Computed values

We ran hybrid DFT (HSE06) on double perovskite MnNiO6Y2(010) surface (outermost layer O, subsurface O and Y, from the bulk band edges) and found that its conduction band minimum below the vacuum level is 3.83 eV. We ran hybrid DFT (HSE06) on HfRu2Si(110) surface in Fm-3m (outermost layer HfRu2Si, subsurface HfRu2Si, from the bulk band edges) and found that its conduction band minimum below the vacuum level is 2.95 eV. We ran DFT (r2SCAN) on Cu2O4Sc(211) surface in I41/a (outermost layer O, subsurface ScO, from the bulk band edges) and found that its conduction band minimum below the vacuum level is 5.00 eV. When the (111) surface of Sr2GaSbO6 in Fm-3m (ending in half a plane of Ga over SrO3, from the bulk band edges) is calculated with hybrid DFT (HSE06), the conduction band minimum below the vacuum level is 2.82 eV. We ran hybrid DFT (HSE06) on Ga2GeN4Zn(110) surface in I-42m (outermost layer ZnGeN2, subsurface N, from the bulk band edges) and found that its conduction band minimum below the vacuum level is 3.60 eV. When NASICON-type CuO12P3Ti2(01-12) surface (outermost layer half a layer of Cu, subsurface O, from the bulk band edges) is calculated with DFT (r2SCAN), the conduction band minimum below the vacuum level is 5.38 eV. We ran hybrid DFT (HSE06) on C7H8CuIN2O(01-1) surface in P-1 (outermost layer H (out of OH2), subsurface OH (out of OH2) and CH, from the bulk band edges) and found that its conduction band minimum below the vacuum level is 2.66 eV. When O15Rh5Sr6(21-31) surface in R32 (outermost layer O (out of RhO2), subsurface Sr (out of SrO), half a layer of O, Rh, SrO, RhO, 2 O and RhO2, from the bulk band edges) is calculated with DFT (r2SCAN), the conduction band minimum below the vacuum level is 3.72 eV. When Al2O7Si2(001) surface in C2/c (outermost layer Al, subsurface 2 O, from the bulk band edges) is calculated with DFT (r2SCAN), the conduction band minimum below the vacuum level is 0.91 eV. We ran r2SCAN+rVV10 on F4Sn(001) surface in I4/mmm (outermost layer half a layer of F, subsurface SnF2, from the bulk band edges) and found that its conduction band minimum below the vacuum level is 7.16 eV. When Bi2O6Sr(10-11) surface in P-31m (outermost layer O, subsurface O and Bi, from the bulk band edges) is calculated with hybrid DFT (HSE06), the conduction band minimum below the vacuum level is 5.70 eV. When schafarzikite-type MnO4Sb2(210) surface (outermost layer 2 O (out of SbO2), subsurface Sb (out of SbO2), Sb (out of SbO), O, O (out of SbO) and 2 Mn, from the bulk band edges) is calculated with r2SCAN+U, the conduction band minimum below the vacuum level is 3.77 eV.